Simulation summary

formula; case; method; remark; result
bare TiN(100); "surface Ti atom (bonded to 5 N, and to N of the adsorbate; 0.2 Å above the adsorbate-free surface's top heavy atom) beside intact adsorbed NO, coverage 0.86 per nm²"; r²SCAN on r²SCAN+rVV10 geometries; -; "ground-state q_Bader(Ti) 1.84 e; Bader charge on core-ionised Ti, counting the hole's positive charge 1.52 e"
clean anatase TiO₂(101); "surface Ti atom (bonded to 5 O, and to O of the adsorbate; 0.7 Å below the adsorbate-free surface's top heavy atom; one of 2 alike) beside reacted hexafluoroacetylacetone (enol) (split into C5HF6O2 (on Ti) and H (on O)), adsorbed at an areal density of 0.86/nm²"; r²SCAN on r²SCAN+rVV10 geometries; "other products may be lower; less sure, as electrons probably drifted into a level that the hole pulls down"; Bader charge on core-ionised Ti, counting the hole's positive charge 2.10 e